Computed values

formula	case	theory	remark	shortest bond length O-Hf [Å]	longest bond length O-Hf [Å]	bond length O-Ti (to the adsorbate) [Å]
surface-hydroxylated m-HfO2(-111) (2.3 OH_t and 2.3 OH_br per nm²)	surface O atom (bonded to 3 Hf, and to Ti of the adsorbate; 1.3 Å below the adsorbate-free surface's top heavy atom) beside intact adsorbed Ti(OMe)4, θ = 0.76 nm⁻²	r2SCAN+rVV10	a bond of the surface opens	2.23	2.29	1.93